First-principles data

- second intermediate formed when F⁻ cleaves the Ta-O bond of TaO(OH)2-OTaO(OH)2 (cluster model of Ta2O5) in water, 4 further explicit waters, etchant at 1 mol/L, a path on which the metal first binds the new group; at this point: with the bond whole and a new group other than water on the metal: ωB97M-V/SMD//B3LYP-D4 Wiberg index of the scissile Ta–O bond to the leaving group 0.44, q_IAO(central Ta) 2.03 e, q_IAO(leaving O) -0.82 e, Ta-F Wiberg bond order (new bond) 0.57
- first intermediate in the cleavage of the Ta–O bond of the Ta2O5 cluster model TaO(OH)2-OTaO(OH)2 by H3PO4 in aqueous solution, 1 further explicit water, etchant at 1 mol/L, a path on which the metal first binds the new group; at this point: with the bond whole and a new group other than water on the metal: ωB97M-V/SMD//B3LYP-D4 Wiberg index of the scissile Ta–O bond to the leaving group 0.70, q_IAO(central Ta) 2.00 e, q_IAO(leaving O) -0.82 e